r²SCAN run on GeLiRu in R-3m, (0001) surface plane finished: γ_surf = 0.18 J m⁻²
r²SCAN run on Sr-hardystonite (strontium zinc silicate), (001) surface plane finished: γ_surf = 1.18 J m⁻²
GGA-PBE run on dinickel phosphide in Fm-3m, (110) surface plane, spin-unpolarized finished: γ_surf = 1.26 J m⁻²
r2SCAN+rVV10 run on Hg2O6TaTl in R-3, (0001) surface plane finished: γ_surf = 0.97 J m⁻²
r2SCAN+rVV10 run on CaGe2Pd2 in I4/mmm, (105) surface plane finished: γ_surf = 1.21 J m⁻²
r²SCAN run on CdOSc3 in Pm-3m, (100) surface plane finished: γ_surf = 1.40 J m⁻²
r2SCAN+rVV10 run on Pd3Se4Y in Pm-3n, (110) surface plane finished: γ_surf = 0.79 J m⁻²
r2SCAN+rVV10 run on Ir3Sn2Th in P6/mmm, (10-11) surface plane (remark: perhaps lowered by a distortion) finished: γ_surf = 1.06 J m⁻²
GGA-PBE run on BaAgP in P63/mmc, (10-11) surface finished: γ_surf = 0.59 J m⁻²
r²SCAN run on Ba2Li2O10Ta3 in I4/mmm, (001) surface plane, alternate slab termination finished: γ_surf = 1.20 J m⁻²
r2SCAN+rVV10 run on anti-CdCl2-type diyttrium carbide, (10-14) surface plane finished: γ_surf = 1.08 J m⁻²
r²SCAN run on Al2O7Sc2Zn in R3m, (11-20) surface plane finished: γ_surf = 1.40 J m⁻²
r²SCAN run on Sm3Ni2RuAl3 in P-62m, (10-10) surface, no spin finished: γ_surf = 1.39 J m⁻²
r2SCAN+rVV10 run on B19 TiPt in Pmma, (100) surface finished: γ_surf = 2.29 J m⁻²
r2SCAN+rVV10 run on rock-salt lanthanum monotelluride in Fm-3m, (100) surface plane finished: γ_surf = 0.56 J m⁻²
GGA-PBE run on AuCa in Cmcm, (111) surface plane finished: γ_surf = 0.58 J m⁻²
r²SCAN run on AlN2Ta in P63/mmc, (0001) surface plane finished: γ_surf = 3.10 J m⁻²
r²SCAN run on F2SSr2 in P-3m1, (01-12) surface plane finished: γ_surf = 0.54 J m⁻²
r2SCAN+rVV10 run on InS4Sc2Tl in R-3m, (0001) surface plane, alternate slab termination (remark: may be polar) finished: γ_surf = 0.73 J m⁻²
r2SCAN+rVV10 run on IrOsYb2 in Fm-3m, (110) surface plane finished: γ_surf = 1.99 J m⁻²
r2SCAN+rVV10 run on MoRu2Zr in I4/mmm, (100) surface plane finished: γ_surf = 2.23 J m⁻²
r²SCAN run on AlCOSc in R-3m, (01-15) surface plane (remark: may be polar) finished: γ_surf = 1.98 J m⁻²
r²SCAN run on LiLu2Ru in Fm-3m, (111) surface plane finished: γ_surf = 1.20 J m⁻²
GGA-PBE run on SrCu4Sn2 in I4/mcm, (100) surface finished: γ_surf = 0.77 J m⁻²
r2SCAN+rVV10 run on YPd3S4 in Pm-3n, (211) surface, another cut finished: γ_surf = 1.11 J m⁻²
r²SCAN run on LuN2Sc in R-3m, (10-14) surface plane finished: γ_surf = 1.32 J m⁻²
r2SCAN+rVV10 run on Cd2Cl7Sb in R-3m, (0001) surface plane finished: γ_surf = 0.04 J m⁻²
r2SCAN+rVV10 run on AsCuO4 in C2/c, (11-1) surface plane finished: γ_surf = 0.64 J m⁻²
r2SCAN+rVV10 run on lithium hexafluoroarsenate in R-3, (01-12) surface plane finished: γ_surf = 0.25 J m⁻²
r²SCAN run on AgBa2Pd in P21/m, (001) surface plane finished: γ_surf = 0.31 J m⁻²
GGA-PBE run on anti-Th3P4-type Sb3Y4, (100) surface plane, alternate slab termination finished: γ_surf = 0.93 J m⁻²
r2SCAN+rVV10 run on RaCuP in P63/mmc, (10-12) surface finished: γ_surf = 0.71 J m⁻²